Computed values

Within LAK on r²SCAN geometries, an O atom (bonded to 3 In and 1 Zn; 2.67 Å from the defect) at interstitial H (charge -1; as H on metal; nearest metals In at 1.8 Å, Zn at 1.9 Å, Zn at 2.1 Å, Zn at 2.3 Å and In at 3.2 Å) in amorphous InGaZnO$_4$ generated with a cooling rate of 3 K/ps (remark: such values missed their lab check; a learned potential made the glass; usually not the lowest form at this charge; includes a lasting rearrangement of the glass) is found to have a ¹⁷O quadrupole coupling constant (C_Q) of 1.94 MHz.